Q: What does r2SCAN+rVV10 give for an unsupported 6-cation-layer Hf0.5Zr0.5O2 (100) slab cleaved from the antipolar Pbca phase (indices based on a 10.0 × 5.2 × 5.1 Å unit cell, layered Hf/Zr ordering, 2 adsorbed H2O per face, 27 Å² surface cell) (remark: the same calculation in HSE06 missed its lab check; sensitive to the arrangement of H; the k-mesh can miss a band edge)?
A: The ionisation energy I from bulk E_v (mean of top and bottom faces) is 7.34 eV.

Task: estimate the HSE06 on r2SCAN+rVV10 geometries result for a free-standing (001) slab of tetragonal (P42/nmc) HfO2 with 6 cation layers (planes indexed using lattice constants 3.6, 3.6, 5.2 Å, after adsorption of 2 NH3 on each face of the 25 Å² cell) (remark: not checked against measurements; it may have no barrier to the lower form; sensitive to the arrangement of H; only metastable; the k-mesh can miss a band edge).
Answer: IP (average of both sides) 4.99 eV

Q: What does r2SCAN+rVV10 give for an unsupported 6-cation-layer ZrO2 (100) slab cleaved from the antipolar Pbca phase (planes indexed using lattice constants 10.1, 5.3, 5.1 Å, after adsorption of 2 HF on each face of the 27 Å² cell) (remark: the same calculation in HSE06 missed its lab check; sensitive to the arrangement of H; the k-mesh can miss a band edge)?
A: The ionisation energy I from bulk E_v (mean of top and bottom faces) is 8.03 eV.